At the HSE06 on r2SCAN geometries level, an O atom (bonded to 2 Ga; 2.83 Å from the defect) at interstitial H (charge -1; as H on metal; nearest metals Ga at 1.5 Å, Ga at 2.5 Å, Ga at 2.6 Å, Zn at 3.2 Å and Ga at 3.4 Å) in low-density a-InGaZnO4 model with ρ = 5.53 g·cm⁻³ (remark: such values missed their lab check; a learned potential made the glass; usually not the lowest form at this charge; includes a lasting rearrangement of the glass) shows a ¹⁷O QCC (C_Q) of -6.96 MHz.